Computed values

[DFT (PBEsol)] rutile TiO2 with 2 Lu for Ti and 1 O vacancy in 16 formula units, lowest arrangement found, stress-free, space group P1, the ideal rutile cell's axes a ≤ b (remark: not checked against measurements; the rutile cell can't hold a distortion that may lower it; the cell is polar, so this may be a frozen ferroelectric's response; undoped rutile TiO2 comes out much too soft; includes local shifts around the defects): P_ion (formal charges) = 11.8 μC/cm2
[r²SCAN+rVV10] perovskite SrTiO3, (110) film at +3% biaxial strain, space group Cc, pseudocubic axes a ≤ b (remark: not checked against measurements; the cell is polar, so this may be a frozen ferroelectric's response; omits the quantum motion that keeps real SrTiO3 non-polar): P_ion (formal charges) = 26.3 μC/cm2
[DFT (LDA)] rutile TiO2 codoped with 1 Ga_Ti and 1 Cl_O per 8 f.u., lowest arrangement found, stress-free, space group Cm, the ideal rutile cell's axes a ≤ b (remark: not checked against measurements; the cell is polar, so this may be a frozen ferroelectric's response; undoped rutile TiO2 comes out much too soft; includes local shifts around the defects): P_ion (formal charges) = 19.9 μC/cm2
[DFT (PBEsol)] TiO2 (anatase, 16 f.u.) with Al on 1 of the Ti sites and Cl on 1 of the O sites, lowest arrangement found, stress-free, space group P1, the ideal anatase cell's axes a ≤ b (remark: not checked against measurements; the cell is polar, so this may be a frozen ferroelectric's response; includes local shifts around the defects): P_ion (formal charges) = 4.4 μC/cm2
[DFT (LDA)] rutile TiO2/ZrO2 (001) superlattice, 3 and 3 cation planes in turn, stress-free, space group Amm2, the ideal rutile cell's axes a ≤ b (remark: not checked against measurements; the cell is polar, so this may be a frozen ferroelectric's response; undoped rutile TiO2 comes out much too soft): P_ion (formal charges) = 5.2 μC/cm2
[r²SCAN+rVV10] Y-doped rutile TiO2 with 2 Y replacing Ti and 1 O vacancy per 12 formula units, lowest arrangement found, stress-free, space group P1, the ideal rutile cell's axes a ≤ b (remark: not checked against measurements; the rutile cell can't hold a distortion that may lower it; functionals disagree on whether it's polar; the soft mode is very sensitive to the pseudopotentials; the cell is polar, so this may be a frozen ferroelectric's response; undoped rutile TiO2 comes out much too soft; includes local shifts around the defects): P_ion (formal charges) = 8.9 μC/cm2
[DFT (LDA)] perovskite SrTiO3 with 1 Zr for Ti in 4 formula units, (110) film at +2% biaxial strain, space group P1, pseudocubic axes a ≤ b (remark: not checked against measurements; for one orientation of the dopants; the cell is polar, so this may be a frozen ferroelectric's response; omits the quantum motion that keeps real SrTiO3 non-polar; includes local shifts around the defects): P_ion (formal charges) = 14.6 μC/cm2
[DFT (PBEsol)] Zr-substituted perovskite SrTiO3 (4 Zr on Ti sites per 8 formula units), one quasi-random cell, stress-free, space group Cc, pseudocubic axes a ≤ b ≤ c (remark: not checked against measurements; the cell is polar, so this may be a frozen ferroelectric's response; omits the quantum motion that keeps real SrTiO3 non-polar; includes local shifts around the defects): P_ion (formal charges) = 14.8 μC/cm2
[DFT (LDA)] rutile TiO2/HfO2 (100) superlattice, 2 and 2 cation planes in turn, stress-free, space group Pc, the ideal rutile cell's axes (remark: not checked against measurements; the cell is polar, so this may be a frozen ferroelectric's response; undoped rutile TiO2 comes out much too soft): P_ion (formal charges) = 18.6 μC/cm2
[DFT (LDA)] a (100) superlattice of rutile TiO2 and SnO2, 1 and 1 cation planes in turn, stress-free, space group Cmm2, the ideal rutile cell's axes (remark: not checked against measurements; the cell is polar, so this may be a frozen ferroelectric's response; undoped rutile TiO2 comes out much too soft): P_ion (formal charges) = 9.2 μC/cm2
[r²SCAN+rVV10] a (111) superlattice of perovskite SrTiO3 and BaTiO3, 1 and 1 cation planes in turn, stress-free, space group R3m, pseudocubic axes a ≤ b ≤ c (remark: not checked against measurements; the cell is polar, so this may be a frozen ferroelectric's response; omits the quantum motion that keeps real SrTiO3 non-polar): P_ion (formal charges) = 18.4 μC/cm2
[DFT (PBEsol)] rutile-type TiO2, (110) film clamped to the lattice of RhO2, space group Cmm2, the ideal rutile cell's axes a ≤ b (remark: not checked against measurements; the cell is polar, so this may be a frozen ferroelectric's response; undoped rutile TiO2 comes out much too soft): P_ion (formal charges) = 32.4 μC/cm2
[r²SCAN+rVV10] perovskite SrTiO3 with 1 Hf for Ti in 4 formula units, stress-free, space group P1, pseudocubic axes a ≤ b ≤ c (remark: not checked against measurements; the cell is polar, so this may be a frozen ferroelectric's response; its symmetry isn't settled; omits the quantum motion that keeps real SrTiO3 non-polar; includes local shifts around the defects): P_ion (formal charges) = 9.8 μC/cm2
[r²SCAN+rVV10] rutile TiO2 with 1 Sn for Ti in 8 formula units, (110) film clamped to the lattice of IrO2, space group P1, the ideal rutile cell's axes a ≤ b (remark: not checked against measurements; the cell is polar, so this may be a frozen ferroelectric's response; undoped rutile TiO2 comes out much too soft; includes local shifts around the defects): P_ion (formal charges) = 14.8 μC/cm2
[DFT (LDA)] perovskite BaTiO3 with 1 Mg for Ba in 8 formula units, stress-free, space group P4mm, pseudocubic axes a ≤ b ≤ c (remark: not checked against measurements; the cell is polar, so this may be a frozen ferroelectric's response; includes local shifts around the defects): P_ion (formal charges) = 32.3 μC/cm2
[r²SCAN+rVV10] rutile TiO2 with 1 Bi for Ti and 1 interstitial H in 8 formula units, lowest arrangement found, stress-free, space group P1, the ideal rutile cell's axes a ≤ b (remark: not checked against measurements; the cell is polar, so this may be a frozen ferroelectric's response; undoped rutile TiO2 comes out much too soft; includes local shifts around the defects): P_ion (formal charges) = 17.9 μC/cm2
[DFT (PBEsol)] perovskite SrTiO3 supercell of 4 formula units with 1 Sr replaced by Bi and another 1 by Na, lowest arrangement found, stress-free, space group Pm, pseudocubic axes a ≤ b ≤ c (remark: not checked against measurements; the cell is polar, so this may be a frozen ferroelectric's response; omits the quantum motion that keeps real SrTiO3 non-polar; includes local shifts around the defects): P_ion (formal charges) = 38.8 μC/cm2
[DFT (LDA)] rutile TiO2 with 1 Si for Ti in 8 formula units, (101) film clamped to the lattice of SnO2, space group P1, the ideal rutile cell's axes (remark: not checked against measurements; the cell is polar, so this may be a frozen ferroelectric's response; undoped rutile TiO2 comes out much too soft; includes local shifts around the defects): P_ion (formal charges) = 4.2 μC/cm2
[DFT (PBEsol)] Ca-substituted perovskite SrTiO3 (4 Ca on Sr sites per 8 formula units), one quasi-random cell, (110) film at -2% biaxial strain, space group Pm, pseudocubic axes a ≤ b (remark: not checked against measurements; the perovskite cell's tilts and polarity may come from its cation order; for one orientation of the dopants; the cell is polar, so this may be a frozen ferroelectric's response; omits the quantum motion that keeps real SrTiO3 non-polar; includes local shifts around the defects): P_ion (formal charges) = 26.0 μC/cm2
[r²SCAN+rVV10] RP-phase Ba2TiO4, (001) film at 0% biaxial strain, space group Fmm2, the ideal Ruddlesden-Popper cell's axes a ≤ b (remark: not checked against measurements; functionals disagree on whether it's polar; the cell is polar, so this may be a frozen ferroelectric's response): P_ion (formal charges) = 7.8 μC/cm2
[DFT (LDA)] Sn-substituted perovskite SrTiO3 (5 Sn on Ti sites per 8 formula units), one quasi-random cell, stress-free, space group P1, pseudocubic axes a ≤ b ≤ c (remark: not checked against measurements; the cell is polar, so this may be a frozen ferroelectric's response; omits the quantum motion that keeps real SrTiO3 non-polar; includes local shifts around the defects): P_ion (formal charges) = 4.2 μC/cm2
[r²SCAN+rVV10] perovskite SrTiO3 supercell of 8 formula units with 1 Ti replaced by Zn and another 2 by Nb, lowest arrangement found, stress-free, space group P1, pseudocubic axes a ≤ b ≤ c (remark: not checked against measurements; functionals give different space groups; the cell is polar, so this may be a frozen ferroelectric's response; omits the quantum motion that keeps real SrTiO3 non-polar; includes local shifts around the defects): P_ion (formal charges) = 6.8 μC/cm2
[DFT (PBEsol)] perovskite SrTiO3/CaTiO3 (111) superlattice, 2 and 2 cation planes in turn, stress-free, space group P1, pseudocubic axes a ≤ b ≤ c (remark: not checked against measurements; functionals disagree on whether it's polar; the cell is polar, so this may be a frozen ferroelectric's response; omits the quantum motion that keeps real SrTiO3 non-polar): P_ion (formal charges) = 7.4 μC/cm2
[r²SCAN+rVV10] perovskite CaTiO3 with 6 Zr for Ti in 8 formula units, one quasi-random cell, stress-free, space group P21, pseudocubic axes a ≤ b ≤ c (remark: not checked against measurements; the cell is polar, so this may be a frozen ferroelectric's response; includes local shifts around the defects): P_ion (formal charges) = 6.0 μC/cm2
[DFT (LDA)] perovskite polymorph of KNbO3, (001) film at +3% biaxial strain, space group Amm2, pseudocubic axes a ≤ b (remark: not checked against measurements; the cell is polar, so this may be a frozen ferroelectric's response): P_ion (formal charges) = 33.0 μC/cm2
[r²SCAN+rVV10] rutile TiO2 codoped with 1 Al_Ti and 1 F_O per 8 f.u., lowest arrangement found, (110) film clamped to the lattice of MoO2, space group P1, the ideal rutile cell's axes a ≤ b (remark: not checked against measurements; the cell is polar, so this may be a frozen ferroelectric's response; undoped rutile TiO2 comes out much too soft; includes local shifts around the defects): P_ion (formal charges) = 11.2 μC/cm2
[DFT (LDA)] rutile TiO2/ZrO2 (100) superlattice, 3 and 1 cation planes in turn, stress-free, space group P2, the ideal rutile cell's axes (remark: not checked against measurements; the cell is polar, so this may be a frozen ferroelectric's response; undoped rutile TiO2 comes out much too soft): P_ion (formal charges) = 15.4 μC/cm2
[r²SCAN+rVV10] perovskite polymorph of BaTiO3, (111) film at +2% biaxial strain, space group Cm, pseudocubic axes a ≤ b ≤ c (remark: not checked against measurements; the cell is polar, so this may be a frozen ferroelectric's response): P_ion (formal charges) = 29.4 μC/cm2
[r²SCAN+rVV10] anatase TiO2 supercell of 16 formula units with 1 Sc and 1 V substituting for Ti, lowest arrangement found, stress-free, space group P1, the ideal anatase cell's axes a ≤ b (remark: not checked against measurements; the cell is polar, so this may be a frozen ferroelectric's response; includes local shifts around the defects): P_ion (formal charges) = 4.5 μC/cm2
[DFT (PBEsol)] rutile TiO2 with 1 Hf for Ti in 8 formula units, (101) film clamped to the lattice of SnO2, space group P1, the ideal rutile cell's axes (remark: not checked against measurements; for one orientation of the dopants; the cell is polar, so this may be a frozen ferroelectric's response; undoped rutile TiO2 comes out much too soft; includes local shifts around the defects): P_ion (formal charges) = 7.7 μC/cm2
[r²SCAN+rVV10] anatase TiO2 with 2 Dy for Ti and 1 O vacancy in 16 formula units, lowest arrangement found, stress-free, space group P1, the ideal anatase cell's axes a ≤ b (remark: not checked against measurements; the anatase cell is probably only metastable; functionals disagree on whether it's polar; the cell is polar, so this may be a frozen ferroelectric's response; includes local shifts around the defects): P_ion (formal charges) = 3.1 μC/cm2
[r²SCAN+rVV10] anatase TiO2 with 4 Hf for Ti in 8 formula units, one quasi-random cell, stress-free, space group P21, the ideal anatase cell's axes a ≤ b (remark: not checked against measurements; the cell is polar, so this may be a frozen ferroelectric's response; includes local shifts around the defects): P_ion (formal charges) = 3.0 μC/cm2